{"compound": "silicon (111) surface, initially bare with a (2×2) adatom and rest-atom structure, with 3.9 × 10¹⁴ I atoms/cm² adsorbed", "system": "surface unit cell of 1.53 nm²", "method": "r²SCAN+rVV10", "remark": "a rebuilt layer, which a real surface needn't reach; from a provisional projection", "back-bond strength as mean ICOHP before modification, Si–Si bonds that stay intact at surface Si bonding to 1 added I [eV]": -4.73, "mean ICOHP of remaining silicon–silicon back bonds after the modification at surface Si attached to 1 added I [eV]": -4.81}